a free-standing (001) film of 10 cation layers cut from rutile (P42/mnm) TiO2, 2×2 cell, with 4 HCl taken up on each face per 84 Å² cell by r²SCAN+rVV10 (remark: not checked against measurements; these methods wrongly put other TiO2 phases below rutile) => E − E(bulk P42/mnm rutile + free HCl) at 0 K 75.8 meV per cation